Computed values

Compound & Case & Functional & Remark & Result \\
\hline
Mo(110) with a (2×1) overlayer of 0.5 ML O in threefold hollow sites & full inhibitor layer of aniline (bound by aniline → C6H6N* + ½ H2), 1.82 nm² cell, 3.9 molecules per nm² & r²SCAN+rVV10 & - & average N-Mo bond length to the surface 2.18 Å; mean Bader charge of the largest adsorbed fragment of a molecule -0.45 e; change in cell dipole moment relative to the uninhibited surface, positive with the positive end outward 1.23 e Å \\
unpassivated (010)-oriented NiSi (Pnma axes, with b the smallest lattice constant) & MoO2Cl2 adsorbed on a full inhibitor layer of aniline (bound by aniline → C6H6N* + H*; 2.7 per nm²), 1.13 nm² cell, gas at 10 Pa & transition-state theory on rev-vdW-DF2//r²SCAN+rVV10 & not checked against measurements; the slab has a lower form; with estimated vibrations & log10(θ) at adsorption-desorption equilibrium for the intact molecule, 400 °C, reactions ignored 0.0 \\
amorphous Si$_2$N$_2$O with surface coverages of 1.7 nm⁻² for NH$_2$, 3.4 nm⁻² for OH and 3.4 nm⁻² for NH & reaction Mo(PhEt)2 → Mo(PhEt)* + PhEt (Mo(PhEt)2 = bis(ethylbenzene)molybdenum), 1.18 nm² cell & rev-vdW-DF2//r²SCAN+rVV10 & r2SCAN+rVV10 missed its lab check on barriers; a lower path may exist; a spin crossing wasn't calculated; a structure isn't fully relaxed; crowded by its periodic images; its edge-sharing tetrahedra may be unusually reactive; one patch of a glass that a learned potential made; the products lie above the transition state; the saddle may be that of another motion; the slab has a lower form & activation energy from the adsorbed state 2.95 eV; ΔE‡ relative to the separated reactants 2.14 eV \\
hydroxylated monoclinic ZrO2(-111), with 4.5 bridging OH per nm², carrying the product of O-H* + Ru(EtCp)(dmpd) → O-Ru(EtCp)* + Hdmpd & reaction Ru(EtCp)* + H2 → RuH(EtCp)* + H* (with that H on an atom that held the fragment), 1.33 nm² cell, gas at 10 Pa & transition-state theory on optB88-vdW//r²SCAN+rVV10 & not checked against measurements; a barrierless path may exist; the reference surface relaxed to a lower form; the surface rearranged as it relaxed; with estimated vibrations & common logarithm of the rate coefficient for the reverse process (per second) at 250 °C 4.9 \\
clean copper (111) surface & reaction CoCp(CO)2 → Co(C5H5)(CO)* + CO* (CoCp(CO)2 = dicarbonyl(cyclopentadienyl)cobalt) at a full inhibitor layer of butanethiol (bound by BuSH → C4H9S* + ½ H2; 6.1 per nm²), less one molecule per cell,, 1.48 nm² cell, gas at 10 Pa & transition-state theory on r²SCAN+rVV10 & not checked against measurements; the top may be a constrained point on the way into the layer; with estimated vibrations & log10 of the frequency factor for reaction of the adsorbed molecule in s⁻¹ at 250 °C 12.6; log10 k$_{fwd}$ (k$_{fwd}$ in s⁻¹, adsorbed reactant) at 250 °C -0.6 \\
clean tungsten (110) surface & reaction HfCl4 → HfCl3* + Cl* at a full inhibitor layer of phenylphosphonic acid (bound by PhPO3H2 → PC6H6O3* + ½ H2; 2.0 per nm²), 1.48 nm² cell & optB88-vdW//r²SCAN+rVV10 & not checked against measurements & ΔE‡ relative to the separated reactants -0.56 eV; activation energy from the adsorbed state 0.77 eV; increase in TS energy caused by the inhibitor, relative to the uninhibited surface, each at its best site 1.88 eV; ΔE, separated reactants → adsorbed products -1.03 eV \\
non-crystalline SiO$_2$ with 4.1 surface OH groups per square nanometer & reaction O-H* + Y(MeCp)3 → O-Y(MeCp)2* + MeCpH (Y(MeCp)3 = tris(methylcyclopentadienyl)yttrium) at a full inhibitor layer of (dimethylamino)trimethylsilane (bound by SiMe3(NMe2) + H* → SiC3H9* + C2H7N; 2.8 per nm²), less one molecule per cell,, 1.45 nm² cell & rev-vdW-DF2//r²SCAN+rVV10 & not checked against measurements; one patch of a glass that a learned potential made; the slab has a lower form & ΔE‡ relative to the separated reactants 0.12 eV; activation energy from the adsorbed state 0.98 eV; increase in TS energy caused by the inhibitor, relative to the uninhibited surface, each at its best site 0.86 eV; ΔE, separated reactants → adsorbed products -0.62 eV; ΔE$_r$ for non-interacting reactants going to non-interacting products -0.52 eV \\
hydroxylated monoclinic HfO2(-111), with 2.3 terminal OH and 2.3 bridging OH per nm² & reaction O-H* + MoO2Cl2 → O-MoO2Cl* + HCl at a full inhibitor layer of butanethiol (bound by BuSH + OH* → C4H9S* + H2O; 3.8 per nm²), less one molecule per cell,, 1.31 nm² cell, gas at 10 Pa & transition-state theory on HSE06-D3(BJ)//r²SCAN+rVV10 & not checked against measurements; from a constrained structure, not a true saddle; with estimated vibrations & common logarithm of the net per-site reaction rate in s⁻¹ at 250 °C, competition from other reactions ignored -2.5; common logarithm of the net per-site reaction rate in s⁻¹ at 400 °C, competition from other reactions ignored 1.4; common logarithm of the net per-site reaction rate in s⁻¹ at 550 °C, competition from other reactions ignored 3.1 \\
clean TiN(100) surface & reaction MoO2(acac)2 → C10H13MoO6* + H* (by C-H scission, on the surface's metal atoms; MoO2(acac)2 = bis(acetylacetonato)dioxomolybdenum) at a full inhibitor layer of aniline (bound by aniline → C6H6N* + ½ H2; 4.5 per nm²), less one molecule per cell,, 1.78 nm² cell, gas at 10 Pa & transition-state theory on rev-vdW-DF2//r²SCAN+rVV10 & not checked against measurements; from a constrained structure, not a true saddle; its electronic state is in doubt; other bonds change too; with estimated vibrations & log10 k$_{fwd}$ (k$_{fwd}$ in s⁻¹, adsorbed reactant) at 250 °C 0.0 \\
amorphous Si3N4 with 4.3 NH2 and 4.3 NH per nm² & reaction N-H* + Y(MeCp)3 → N-Y(MeCp)2* + MeCpH (Y(MeCp)3 = tris(methylcyclopentadienyl)yttrium), 1.16 nm² cell, gas at 10 Pa & transition-state theory on HSE06-D3(BJ)//r²SCAN+rVV10 & r2SCAN+rVV10 missed its lab check on sticking probabilities; its edge-sharing tetrahedra may be unusually reactive; one patch of a glass that a learned potential made; the reference surface relaxed to a lower form; the slab has a lower form & common logarithm of the net per-site reaction rate in s⁻¹ at 150 °C, competition from other reactions ignored -0.4; common logarithm of the net per-site reaction rate in s⁻¹ at 250 °C, competition from other reactions ignored 1.2; common logarithm of the net per-site reaction rate in s⁻¹ at 350 °C, competition from other reactions ignored 0.6; common logarithm of the net per-site reaction rate in s⁻¹ at 450 °C, competition from other reactions ignored 0.2 \\
clean ruthenium (0001) surface & reaction Hf(NMe2)4 → C8H23HfN4* + H* (by C-H scission; Hf(NMe2)4 = tetrakis(dimethylamido)hafnium) at a full inhibitor layer of p-toluidine (bound by toluidine → C7H8N* + ½ H2; 1.9 per nm²), 1.57 nm² cell & optB88-vdW//r²SCAN+rVV10 & not checked against measurements; an unconfirmed saddle & ΔE‡ relative to the separated reactants 0.61 eV; activation energy from the adsorbed state 1.62 eV; increase in TS energy caused by the inhibitor, relative to the uninhibited surface, each at its best site 3.33 eV \\
amorphous MoO3 with 4.1 OH per nm² (a model of molybdenum's native oxide) & MoCl5 adsorbed on a full inhibitor layer of butylphosphonic acid (bound by BuPO3H2 + OH* → PC4H10O3* + H2O; 3.4 per nm²), 1.46 nm² cell & HSE06-D3(BJ)//r²SCAN+rVV10 & not checked against measurements; includes a rearrangement of the surface; one patch of a glass that a learned potential made & molecular E$_{ads}$, negative for exothermic adsorption -1.02 eV \\
non-crystalline Al$_2$O$_3$ with 7.2 surface OH groups per square nanometer & reaction [C8H17O3P]H* + MoCl5 → [C8H17O3P]MoCl4* + HCl at a full inhibitor layer of octylphosphonic acid (bound by OctPO3H2 → OctPO3H2*; 4.5 per nm²), less one molecule per cell,, 1.11 nm² cell, gas at 10 Pa & transition-state theory on optB88-vdW//r²SCAN+rVV10 & not checked against measurements; a chelated product may be lower; from a constrained structure, not a true saddle; one patch of a glass that a learned potential made; the products lie above the transition state; the reference layer relaxed to a lower form; the separated products may be too high; the slab has a lower form; with estimated vibrations & common logarithm of the net per-site reaction rate in s⁻¹ at 250 °C, competition from other reactions ignored 4.1; common logarithm of the net per-site reaction rate in s⁻¹ at 400 °C, competition from other reactions ignored 3.9; common logarithm of the net per-site reaction rate in s⁻¹ at 550 °C, competition from other reactions ignored 3.1 \\
Si(100)-(2×1), with one H on each dimer atom & reaction Si-H* + Ru(tmm)(CO)3 → Si-Ru(CO)3(tmm·H)* (Ru(tmm)(CO)3 = tricarbonyl(trimethylenemethane)ruthenium), 1.18 nm² cell, gas at 10 Pa & transition-state theory on HSE06-D3(BJ)//r²SCAN+rVV10 & r2SCAN+rVV10 missed its lab check on sticking probabilities; from a constrained structure, not a true saddle; with estimated vibrations & common logarithm of the net per-site reaction rate in s⁻¹ at 450 °C, competition from other reactions ignored -6.9 \\